We ran BEEF-vdW on a lithium-for-copper substitution ($\mathrm{Li_{Cu}}$) (site 3 of 3) in Cu3 Ti1 Zn4 [P4/mmm] (on 1 of 12 sublattice sites) (remark: doubtful: it includes the strain energy of another functional's geometry) and found that its substitution energy E$_{sub}$ is -0.48 eV.

We ran HSE06+D3(BJ) on a neutral oxygen vacancy ($\mathrm{V_{O}}$) (next to 1 Mg and 3 Sn) in Cd1 Mg1 O6 Sn4 [Cm] (36-atom simulation cell, with respect to the elemental phases) (remark: doubtful: it includes the strain energy of another functional's geometry) and found that its defect formation enthalpy ΔH$_{f}$ is 4.49 eV.

When the (10$\bar{1}$1) facet of Au6 Ga1 Zn8 [R$\bar{3}$] (thickness t = 11.9 Å) is calculated with PET-OMAD-S (machine-learned potential) (remark: doubtful: the cells may differ in a second way, such as a distortion that only some of them made, so their differences needn't come from the stated change), the γ$_{surf}$ is 0.95 J/m².

When a tellurium-for-magnesium substitution ($\mathrm{Te_{Mg}}$) in trirutile MgTa$_{2}$O$_{6}$ (on 1 of 4 sublattice sites) is calculated with r²SCAN+rVV10 (remark: doubtful: the moment doesn't fit the electron count, so bands are partly filled on this k-mesh), the M$_{tot}$ per cell is 1.63 μB and the maximum site-projected spin moment is 0.272 μB.

When a neutral magnesium vacancy ($\mathrm{V_{Mg}}$) in Cd1 Mg1 Te4 Zn2 [R3m] (periodic cell with 32 atoms) is calculated with DFT-r2SCAN (remark: doubtful: the moment doesn't fit the electron count, so bands are partly filled on this k-mesh), the calculated widest DOS gap near the Fermi level E$_{F}$ is 1.323 eV and the calculated energy gap between occupied and unoccupied states is 0.000 eV.

We ran DFT-PBEsol on a film with its surfaces parallel to the (001) planes of Nb8 Ta1 Ti2 (film thickness ~12 Å, plane indexed on the ordered lattice) and found that its lattice parameter along the a axis is 4.659 Å, its b-axis lattice constant is 13.30 Å, its average nearest-neighbor distance ⟨d$_{NN}$⟩ is 2.696 Å and its vertical distance between the top and bottom atoms is 11.12 Å.

We ran DFT-PBEsol on a film with its surfaces parallel to the (10$\bar{1}$1) planes of As2 La1 Mg2 (film thickness ~10 Å, plane indexed on the ordered lattice) and found that its lattice parameter along the a axis is 4.357 Å, its b-axis lattice constant is 16.20 Å, its average nearest-neighbor distance ⟨d$_{NN}$⟩ is 2.686 Å and its vertical distance between the top and bottom atoms is 9.234 Å.

We ran DFT-r2SCAN on Ca2 Ge3 Pd2 Sn1 [Cm] and found that its enthalpy of formation is -0.63 eV per atom.

When Bi1 In2 Se1 [Fddd] is calculated with DFT-HSE06, the density of states N(E) averaged over approximately E$_{F}$ ± 0.4 eV is 0.271 states/eV per atom.

When the (010) facet of N2 Ta1 Zr3 [Cmcm] (thickness t = 11.0 Å) is calculated with HISS, the electron work function is 3.68 eV.

When Fe1 Ta1 Te3 [P2$_{1}$/m] is calculated with rev-vdW-DF2, the calculated energy band gap is 0.00 eV.

When Co3 Mn4 Ni1 [Fmm2] is calculated with MACE-MPA-0 (machine-learned potential), the Debye temperature from elastic wave velocities is 478.7 K.

When Zr4NbAu3 [P4/mmm] is calculated with DFT-HSE06, the density of states N(E) averaged over approximately E$_{F}$ ± 0.4 eV is 0.793 states/eV per atom.

We ran DFT-r2SCAN on Ti5V3N2 [I4/mmm] and found that its calculated energy band gap is 0.00 eV.

We ran PET-OMat-S (machine-learned potential) on B4 Nb1 Ta3 [Pm$\bar{3}$m] and found that its Voigt–Reuss–Hill shear modulus is 148.1 GPa, its E$_{Hill}$ is 368.9 GPa, its highest zone-center phonon frequency of the computed cell is 602.8 cm⁻¹, its ΔE$_{mix}$ vs. Fm$\bar{3}$m TaB and Fm$\bar{3}$m NbB is -0.247 meV per atom, its Poisson's ratio from the Hill-averaged bulk and shear moduli is 0.245 and its longitudinal wave speed c$_{L}$ in a polycrystal is 6.165 km/s.

We ran DFT-PBEsol on a chromium-for-iron substitution ($\mathrm{Cr_{Fe}}$) in epsilon-Fe$_{3}$Ge (on 1 of 18 sublattice sites) and found that its density of states N(E) averaged over approximately E$_{F}$ ± 0.4 eV is 0.916 states/eV per atom, its spin polarisation in the vicinity of the Fermi level is -15.30 %, its M$_{tot}$ per cell is 34.63 μB and its maximum site-projected spin moment is 2.119 μB.

We ran DFT-r2SCAN on a neutral bismuth-on-tellurium antisite defect ($\mathrm{Bi_{Te}}$) (site 2 of 2) in Ag5 Bi1 Te6 [C2/m] (periodic cell with 36 atoms) and found that its mean outward relaxation of the nearest neighbours around the defect is 0.057 Å and its largest host-atom relaxation distance is 0.585 Å.

We ran DFT-r2SCAN on KHBr2 [I4/mcm] and found that its Voigt–Reuss–Hill shear modulus is 7.87 GPa, its E$_{Hill}$ is 19.88 GPa, its single-crystal elastic constant C11 is 28.77 GPa, its single-crystal elastic constant C12 is 14.19 GPa, its single-crystal elastic constant C13 is 7.17 GPa and its single-crystal elastic constant C33 is 17.88 GPa.

When an iodine-for-chlorine substitution ($\mathrm{I_{Cl}}$) (site 2 of 2) in Cl6 Cu2 Sn1 [R3] (on 1 of 24 sublattice sites) is calculated with SevenNet-l3i5+D3(BJ) (machine-learned potential), the substitution energy E$_{sub}$ is 0.53 eV.

We ran DFT-HSE06 on a film with its surfaces parallel to the (10$\bar{1}$0) planes of O1 Rb2 (ca. 14 Å thick) and found that its valence band maximum below the vacuum level is 1.99 eV.

We ran DFT-PBEsol on a neutral Sr vacancy in Sr2Rh3Pt [R-3m] (24-atom cell) and found that its density of states N(E) averaged over approximately E$_{F}$ ± 0.4 eV is 1.152 states/eV per atom.

When MnNi3 (Pm-3m) is measured, the ordered moment is 3.2 μB (for Mn, ordered alloy). When L12 MnNi3 [Pm-3m] is calculated with DFT-r2SCAN, the density of states N(E) averaged over approximately E$_{F}$ ± 0.4 eV is 0.672 states/eV per atom, the spin polarisation in the vicinity of the Fermi level is -24.92 % and the maximum site-projected spin moment is 3.619 μB.

When the (100) surface of BaCoTe2O8 [C2/m] (4.2 Å film) is calculated with r²SCAN+rVV10 (remark: doubtful: it includes the strain energy of another functional's geometry), the γ$_{surf}$ is 0.82 J/m².

We ran DFT-PBEsol on Al5 Mn2 V1 [I4/mmm] and found that its density of states N(E) averaged over approximately E$_{F}$ ± 0.4 eV is 0.514 states/eV per atom, its spin polarisation in the vicinity of the Fermi level is -29.11 % and its maximum site-projected spin moment is 2.125 μB.

When a rhodium-for-palladium substitution ($\mathrm{Rh_{Pd}}$) in pyrite-type PdN$_{2}$ (on 1 of 8 sublattice sites) is calculated with PET-OMat-S (machine-learned potential), the substitution energy E$_{sub}$ is -0.36 eV.

We ran optB88-vdW on Nb2B3 [Cmcm] and found that its density of states N(E) averaged over approximately E$_{F}$ ± 0.4 eV is 0.292 states/eV per atom.

We ran r²SCAN+rVV10 on a 2D slab of P1 S3 Zn1 [R$\bar{3}$] (thickness of 4 layers) and found that its valence band maximum below the vacuum level is 6.35 eV.

When the (110) surface of MnRhCoSi [F-43m] (4.1 Å film) is calculated with DFT-PBEsol, the electron work function is 4.70 eV.

When Co1 Fe4 Zr5 [P4/mmm] is calculated with DFT-r2SCAN (remark: doubtful), the volume per atom is 16.5 Å3/atom.

We ran PBEsol+SOC on YFeF6 [Fm-3m] and found that its magnetization M is 0.62 μB per atom.

We ran r²SCAN+SOC on the (101) surface of Ta4VGe3 [I4/mcm] (11.1 Å film) and found that its density of states N(E) averaged over approximately E$_{F}$ ± 0.2 eV is 0.479 states/eV per atom.

When Mg1 O6 Si2 Sn1 [R3] is calculated with SevenNet-l3i5+D3(BJ) (machine-learned potential), the softest optical mode frequency at q = 0 (negative if unstable) is 144.0 cm⁻¹.